First-principles data

Formula; System; Functional; Remark; Solution energy (taking up wurtzite GaN and giving off wurtzite AlN) [eV per Ga]
free-standing wurtzite (P6_3mc) AlN(0001) slab with 7 cation layers; 2×2 cell, with 3 × (OH⁻ added on the positive face and H⁺ added on the negative face), doped with 1 Ga for Al per 33 Å² cell, dopants in the middle layers; PBEsol on r2SCAN+rVV10 geometries; not checked against measurements; 0.039